compound & space group & theory & C11 [GPa] & C12 [GPa] & C13 [GPa] & C22 [GPa] & C23 [GPa] & C33 [GPa] \\
\hline
C6H9NO6 & Cc & r²SCAN+rVV10 & 29.4 & 26.5 & 13.0 & 38.1 & 16.6 & 30.5 \\